We ran r²SCAN on MgZn2Se2Te in Cm and found that its cell volume per atom is 26.0 Å³ per atom.
When In2AlP2As in Cm is calculated with PBE0, the calculated band-gap energy is 2.33 eV.
When CdZn3Te4 in P-4m2 is calculated with HSE12+SOC, the calculated band-gap energy is 1.90 eV.
We ran TM on MgCd5S2Te4 in P3m1 and found that its directionally averaged hole effective mass (harmonic mean) is 0.285 mₑ.
When CoCu3 in R-3m (on the lattice of CoPt3) is calculated with r²SCAN, the electronic density of states near the Fermi level (within about 0.2 eV) is 0.457 states/eV per atom, the ⟨v_F⟩ is 6.059 10⁵ m/s, the spin polarization near E_F is -30.44 % and the highest spin magnetic moment among all atomic sites is 2.147 Bohr magnetons.
We ran rSCAN on VMo in Pm-3m and found that its calculated band-gap energy is 0.00 eV.
We ran PET-OMat-S (machine-learned potential) on ZrAuIn2 in P4/mmm and found that its formation enthalpy is -0.39 eV atom⁻¹.
When La3ScO in Pm-3m is calculated with PBEsol, the unscreened plasma energy averaged over polarisation directions is 4.232 eV, the ⟨ρλ⟩ (orientational average) is 12.97 10⁻¹⁶ Ω m², the Poisson's ratio from the Hill-averaged bulk and shear moduli is 0.271, the v_L (polycrystal) is 4.140 km/s, the isotropic aggregate V_S is 2.322 km/s and the Debye characteristic temperature from elastic data is 261.3 K.
We ran HSE06 on chalcopyrite copper indium sulfide and found that its calculated minimum direct band gap is 1.196 eV. In experiments on it, the band gap is 1.53 eV (chalcopyrite).
When TiCuB in Cmcm (-2.25% biaxial strain in the (001) plane) is calculated with PBEsol, the calculated band-gap energy is 0.00 eV.
When NbTi3Si4 in Pm is calculated with r²SCAN, the formation enthalpy is -0.77 eV atom⁻¹.
We ran PBEsol on BaSrCu2Zn2 in P-3m1 and found that its room-temperature resistivity is 18.5 micro-ohm cm.
We ran HSE12s+SOC on Na2PtS2 in Immm and found that its softest optical mode frequency at q = 0 (negative if unstable) is 85.43 cm^-1.
When HfZnAl2 in Cmmm is calculated with PBEsol, the cell volume per atom is 16.2 Å³ per atom.
When BeHg4Se5 in I-4 (+2% biaxial strain in the (001) plane, other dimensions held) is calculated with r2SCAN+D3(BJ) (remark: doubtful: the gap is so narrow that the bands may be crossed or inverted), the calculated band-gap energy is 0.03 eV.
We ran WC on Nb4B2SnSb in P-6m2 and found that its electronic density of states near the Fermi level (within about 0.2 eV) is 0.336 states/eV per atom.
We ran LDA on Ba5SnS6 in C2/m (remark: doubtful: it includes the strain energy of another functional's geometry) and found that its formation enthalpy is -1.92 eV atom⁻¹.
When Nb4N3 in Cmmm is calculated with PBEsol, the formation enthalpy is -1.12 eV atom⁻¹.
We ran r²SCAN on LiNi2IO6 in R3 and found that its softest optical mode frequency at q = 0 (negative if unstable) is 175.7 cm^-1.
We ran r²SCAN on Na2AgCl3 in Immm (+2% biaxial strain in the (001) plane, other dimensions held) and found that its E(ε) − E(0) is 3.874 meV/atom and its mean in-plane stress (negative in compression) is 1.362 GPa.
When cadmium diarsenide in I4122 (+0.8% uniaxial strain along [001]) is calculated with HSE06, the softest optical mode frequency at q = 0 (negative if unstable) is 53.32 cm^-1.
When IrPd2NiGe2 in P-4m2 is calculated with GAM, the electronic density of states near the Fermi level (within about 0.2 eV) is 0.438 states/eV per atom.
When TaNO in I41md (+0.75% biaxial strain in the (001) plane) is calculated with r²SCAN, the strain along the (001) plane normal is -1.041 %.
We ran MACE-MPA-0 (machine-learned potential) on HfZrSiGeO8 in I-4m2 and found that its formation enthalpy is -3.01 eV atom⁻¹.